Computed values

LDA predicts that F2NbTe [P4/mmm, No. 123] ((001) biaxial strain, ε = +1.2%) has an electronic density of states near the Fermi level (within about 0.2 eV) of 0.545 states/eV per atom, a mean Fermi speed of 4.792 10⁵ m/s, a strain energy E_s of 4.434 meV per atom and an average in-plane stress (tensile positive) of 2.938 GPa.

LDA gives ordered Mo0.5W0.5S2 [P-6m2, No. 187] a mean atomic volume of 17.0 Å^3/atom.

r²SCAN gives FeH2MnO4 [Pmc21, No. 26] an a-axis lattice constant of 3.050 Å, a b of 4.536 Å, a unit-cell edge length c of 9.750 Å, a ρ_calc of 4.353 g/cm³, an average nearest-neighbour interatomic distance of 1.396 Å and a smallest first-neighbour distance of oxygen of 0.991 Å.

RPBE gives Al3AsGa3P5 [P3m1, No. 156] (remark: doubtful) an electron effective mass m* of 0.17 m0.